Simulation summary

crystal & space group & case & functional & remark & result \\
\hline
3C-SiC & F-43m & Ir on Si's site, charge +1, no free-carrier scattering, 1e20 defects/cm³ & PBEsol (partly with r²SCAN force constants) + T-matrix and Boltzmann transport & the same calculation in r2SCAN missed its lab check on dopants that give free carriers; the defect's scattering is probably a little low; from a small supercell, whose images affect the defect strongly & average rate of phonon scattering by defects at 2 THz from bond-stiffness changes alone 0.037 ns⁻¹; average rate of phonon scattering by defects at 3 THz from bond-stiffness changes alone 0.22 ns⁻¹; average rate of phonon scattering by defects at 4 THz from bond-stiffness changes alone 0.85 ns⁻¹; average rate of phonon scattering by defects at 6 THz from bond-stiffness changes alone 10 ns⁻¹; average rate of phonon scattering by defects at 8 THz from bond-stiffness changes alone 110 ns⁻¹; average rate of phonon scattering by defects at 12 THz from bond-stiffness changes alone 51 ns⁻¹ \\
a-InGaZnO (In:Ga:Zn = 3:1:2) & - & O atom (bonded to 2 In and 1 Ga; 1.83 Å from the defect) at interstitial H (charge +1; as a hydroxyl; nearest metals Zn at 2.4 Å, In at 2.7 Å, In at 2.7 Å, In at 2.7 Å and Ga at 3.4 Å) & HSE06 on r²SCAN geometries & such values missed their lab check; a learned potential made the glass & ¹⁷O C_Q -4.50 MHz \\
gaseous ZnEt(NH2) & - & name: amido(ethyl)zinc & r²SCAN-D4//ωB97X-D3(BJ) & not checked against measurements & ionisation energy (vertical) 8.55 eV; adiabatic ionization potential 8.46 eV \\
Ge–O bond cleavage in Ge(OH)₃-OGe(OH)₃ (a cluster model of GeO₂) by HCl in aqueous solution & - & associative reaction path, 1 M etchant as a preformed complex, 3 added explicit waters & r²SCAN-D4/SMD//B3LYP-D4 & this method missed its lab check & G(reactant complex) − G(separated reactants) at 25 °C -0.2 kJ/mol; Gibbs energy change from the separated reactants to the first intermediate (adduct) at 25 °C 15.4 kJ/mol; Gibbs free energy change from the separated reactants to the second intermediate, an adduct, at 25 °C 12.6 kJ/mol; TS3 free energy vs. free reactants (Ge-O bond rupture, 25 °C) 24.2 kJ/mol; Gibbs free energy of the product complex relative to the separated reactants at 25 °C 7.0 kJ/mol \\
CH₃C(C)CHC(C)CH₂ adsorbed on the Ru(101̄5) surface & - & - & r²SCAN+rVV10//rev-vdW-DF2 & the same calculation in rev-vdW-DF2 missed its lab check & formation energy referenced to gas-phase CH₄ and H₂ 4.89 eV \\
free-OH-terminated a-SiO₂ with 5.5 HF/nm² adsorbed (rearranged structure) & - & 1.45 nm² slab cell & r²SCAN+rVV10 & a rebuilt layer, which a real surface needn't reach; from a provisional projection; one patch of a glass that a learned potential made & average ICOHP of the F-Si bonds for added F coordinated to 1 Si -8.96 eV; ICOBI bond index of the F–Si bonds, averaged over added F with Si coordination number 1 0.66 \\
the reactant complex of the gas-phase reaction HN(CH3)2 + SiCl(OSiH3)3 → HCl + Si(OSiH3)3(N(CH3)2) & - & singlet; second reactant: a molecular model of a chloride; surface modeled: silica & ωB97M-V//ωB97X-D3(BJ) & not checked against measurements & relative enthalpy ΔH at 298 K (isolated reactants taken as zero) -29.3 kJ/mol \\
zinc-blende GeSi & F4̄3m & substitutional Mg on the Ge site, RTA solution at 300 K, ordered approximant, uncharged defects at 1 x 10^20/cm3, 2 unpaired e⁻ per defect & HSE06 (partly with r²SCAN force constants) + T-matrix and Boltzmann transport & the same calculation in r2SCAN missed its lab check; leaves out scattering by the defect's spin or reorientation; the change in the bonds probably reaches beyond the atoms calculated; rough, as its electronic state depends on the k-points; the real, disordered material conducts heat much less well & cut-off frequency below which phonon modes account for 50% of the lattice heat conduction 1.4 THz; phonon MFP at 50% thermal conductivity accumulation 550 nm \\
slab model of the orthorhombic Pca21 Hf₀.₅Zr₀.₅O₂ (111) surface (free-standing, 5 cation layers) & - & polar axis: c, cation order: alternating Hf/Zr planes, cell: 1×2 (91 Å²), positive face: 3 F⁻ added per cell, negative face: 3 O replaced with F per cell & r²SCAN+rVV10 & not checked against measurements & mean bond length of oxygen with 4 cation neighbours on the positively polarised face 2.18 angstrom; mean QTAIM charge of O with 4 nearest-neighbour cations at the polarisation's positive face -1.34 e \\
wurtzite GaN & P6₃mc & defect pair of substitutional Al on the Ga site and a Ga vacancy, charge -2, spin 1/2, about C1 symmetry, nucleus: Ga with 4 N at 1.92 to 1.97 Å, 1.92 Å from the atom with the most spin & PBEsol on HSE06 geometries & - & C_Q(⁶⁹Ga) 13.4 MHz; site spin magnetisation (Voronoi-cell integration) -0.002 electrons \\
tetragonal (P42/nmc) Hf0.5Zr0.5O2 with Sn on 6.25% of the cation sites & - & stress-free, one quasi-random Hf15Zr15Sn2O64 cell & DFT (PBEsol) & the same calculation in r2SCAN+rVV10 missed its lab check; functionals disagree widely & mean strain-clamped static permittivity, electronic plus ionic 69.7; minimum principal value of the static relative permittivity tensor at fixed strain 21.1; intermediate principal static dielectric constant (strain-clamped) 85.5; largest eigenvalue of the static dielectric tensor at fixed strain 102.6 \\
hydroxylated rutile SnO2(110), with 4.7 terminal OH and 4.7 bridging OH per nm², after adsorbing 0.8 HCl per nm² & - & 1.29 nm² slab cell & r²SCAN+rVV10 & sensitive to the slab's thickness & number of broken back bonds per cell 0.0 \\
aqueous oxidation of the Si-Si bond of Si(SiH3)(OH)2-SiH3 (a cluster model of silicon) by peracetic acid with HF & - & nonconcerted oxidation, 3 additional explicit H₂O, 1 M preformed etchant complex & ωB97M-V/C-PCM//B3LYP-D4 & this method missed its lab check & G(reactant complex) − G(separated reactants) at 25 °C 12.3 kJ/mol; free energy of TS1 (Si–O formation with H transfer) relative to the isolated reactants at 25 °C 70.4 kJ/mol; G_rel of the intermediate (adduct, 25 °C, separated reactants as reference) 67.1 kJ/mol; Gibbs energy at 25 °C of the 2nd TS (forming bond Si–O, breaking bonds Si–Si and O–O, 3 hydrogen transfers) minus that of the separated reactants 83.3 kJ/mol; Gibbs free energy of the product complex relative to the separated reactants at 25 °C -541.3 kJ/mol \\
zinc-blende AsGa & - & interstitial Ru atom & DD-RSH-CAM & a lower state may be missing; this method missed its lab check & lowest stable charge state q 0.00 e \\
hydroxylated wurtzite ZnO(0001), with 5.6 bridging OH per nm² & - & surface O atom (bonded to H and 2 Zn; accepting an H bond from O; 0.3 Å above the adsorbate-free surface's top heavy atom) beside reacted acetylacetone (enol) (split into C5H7O2 (on Zn) and H (on O)), coverage 0.92 per nm² & r²SCAN ΔSCF on r²SCAN+rVV10 geometries & the slab has an unscreened polarization field; the slab's own field lowers the top's lines by roughly 0.2 eV against the substrate's; other products may be lower & oxygen 1s ionisation energy referred to the adsorbate-free surface's vacuum level after calibration against a single measured line 534.69 eV; O 1s chemical shift referenced to the substrate's own O 1s line 1.41 eV; O 1s core-level shift excluding final-state screening, relative to the same line of the substrate 0.31 eV \\
gaseous SnCl3Br & - & name: bromotrichlorotin & binary-encounter-Bethe (BEB) theory on Hartree-Fock orbitals with an ωB97M-V threshold & not checked against measurements & total ionization cross section at an incident electron energy of 100 eV 14.9 Å²; total ionization cross section at an incident electron energy of 200 eV 11.4 Å²; total ionization cross section at an incident electron energy of 500 eV 6.46 Å²; total ionization cross section at an incident electron energy of 1000 eV 3.86 Å² \\
the reaction SiH2N(CH3)2* → SiHN(CH3)2* + H* on Si-terminated tetragonal MoSi2(112) & - & - & harmonic transition-state theory on optB88-vdW//rev-vdW-DF2 & the same calculation in rev-vdW-DF2 missed its lab check on barriers; the surface itself rearranges & log10 of the reverse reaction rate per site in s⁻¹ at unit coverages and 300 °C 6.6 \\
monoclinic HfO2 & P21/c & C on O's site next to Sn on Hf's site, charge +4, at a 3-fold site of O, C1 symmetry, local vibrational mode: the 2nd highest of 3 & HSE06 at r²SCAN's lattice & its lab check passed, but had no case like this & harmonic wavenumber ν̃ 1426 cm⁻¹ \\
polar orthorhombic (Pca21) HfO2 with Sc on 12.5% of the cation sites and compensating vacancies on 3.12% of the O sites & - & (111) film at 0% biaxial strain, one quasi-random Hf28Sc4O62 cell & r²SCAN+rVV10 & - & effective coordination number of Sc 6.1; average length of bonds to Sc 2.127 angstrom; effective coordination number of Hf 6.6; average length of bonds to Hf 2.126 angstrom; effective coordination number of O 3.4; average length of bonds to O 2.126 angstrom \\
F⁻ formation from gaseous PF₂Br by electron-induced ion-pair dissociation, leaving PFBr⁺ & - & - & CCSD(T)//ωB97X-D3(BJ) & not checked against measurements & E_th (thermochemical, 0 K) 10.48 eV \\
the gas-phase ion-pair formation e⁻ + GeEt4 → GeEt3⁺ + C2H5⁻ + e⁻ & - & - & r²SCAN-D4//ωB97X-D3(BJ) & not checked against measurements & E_th (thermochemical, 0 K) 9.52 eV \\
hexagonal GaGeSr & P6₃/mmc & r2SCAN lattice parameters and atomic positions & r²SCAN + SOC + Boltzmann transport with a constant relaxation time & the same calculation in r2SCAN missed its lab check on Hall coefficients for a constant mean free path; the mean Hall coefficient's sign depends on the scattering that is assumed & low-field Hall coefficient R_0 for H ∥ a at T = 295 K -3.86 ×10⁻¹⁰ m³/C; ordinary Hall coefficient R_0 in the low-field limit (T = 295 K, H ∥ c, negative for electrons) -2.85 ×10⁻¹⁰ m³/C; ordinary Hall effect (OHE) coefficient averaged over orientations at 295 K (weak field, negative for electrons) -3.52 ×10⁻¹⁰ m³/C \\
amorphous In-Ga-Zn oxide (In:Ga:Zn = 10:1:1) & - & O atom (bonded to 3 In and 1 Ga; 3.31 Å from the defect) at interstitial H (charge +1; as a hydroxyl; nearest metals In at 2.6 Å, In at 2.7 Å, In at 2.7 Å, Ga at 2.9 Å and In at 3.0 Å) & HSE06 on r²SCAN geometries & such values missed their lab check; a learned potential made the glass; the sign means little, as η is near 1 & ¹⁷O C_Q 2.46 MHz \\
a-InZnO (In:Zn = 5:1) & - & In atom (bonded to 5 O at 1.99 to 2.23 Å), quenched, defect-free, sample ID 2 & LAK on r²SCAN geometries & such values missed their lab check, which had only other elements; a learned potential made the glass & quadrupole coupling constant C_Q of ¹¹⁵In -134 MHz \\